Calculated properties

| crystal | case | theory | remark | result |
|---|---|---|---|---|
| a-Al2O3 with an OH site density of 7.2 sites/nm² | reaction C2H5S* + H2 → EtSH + H* at a full inhibitor layer of ethanethiol (bound by EtSH + OH* → C2H5S* + H2O; 4.5 per nm²), 1.11 nm² cell, gas at 10 Pa | transition-state theory on HSE06-D3(BJ)//r²SCAN+rVV10 | r2SCAN+rVV10 missed its lab check on layers' densities and losses; an approximate top, which may be no true saddle; one patch of a glass that a learned potential made; the slab has a lower form | Arrhenius activation energy of the reaction from the adsorbed state (250 °C) 1.45 eV; log10 of the rate constant of the reaction from the adsorbed state in s⁻¹ (250 °C) -4.0; log10 of the reverse rate constant in s⁻¹ (250 °C) 4.3; log10 of the reaction probability per collision (250 °C) -17.0 |
| Si-terminated bare CoSi2(111) surface (outermost trilayer Si-Co-Si) | surface Co atom (bonded to 7 Si, and to Ti of the adsorbate; 0.5 Å below the adsorbate-free surface's top heavy atom) beside intact adsorbed TiF4, coverage 0.91 per nm² | RPBE ΔSCF on r²SCAN+rVV10 geometries | its lab check passed, but had no case like this | core-level Co 2p3/2 binding-energy shift (relative to the substrate's own line) 0.19 eV |